formula & case & functional & remark & quadrupole coupling C_Q of ¹⁷O [MHz] & field-gradient asymmetry η \\
\hline
low-density a-InGaZnO$_{4}$ model with ρ = 5.24 g·cm⁻³ & O atom (bonded to 3 In and 1 Zn; 2.71 Å from the defect) at an O vacancy holding one H (charge -1; as H on metal; the missing O was bonded to 2 In and 2 Zn; nearest metals In at 1.5 Å, In at 2.1 Å, Zn at 2.5 Å, Zn at 2.6 Å and Ga at 3.9 Å) & r2SCAN & such values missed their lab check; a learned potential made the glass; metals trap two of the electrons, and in HSE06 such forms are almost never as stable as charge +1 & -2.45 & 0.63 \\